First-principles data

[binary-encounter-Bethe (BEB) theory on G0W0 levels//ωB97X-D3(BJ)] gaseous Fe(CO)3(N2), name: tricarbonyl(dinitrogen)iron (remark: not checked against measurements): ionization rate constant Kiz for Maxwellian electrons at Te = 2 eV = 5.9e-16 m³/s, ionization rate constant Kiz for Maxwellian electrons at Te = 3 eV = 3.4e-15 m³/s, ionization rate constant Kiz for Maxwellian electrons at Te = 5 eV = 1.9e-14 m³/s, ionization rate constant Kiz for Maxwellian electrons at Te = 10 eV = 9.6e-14 m³/s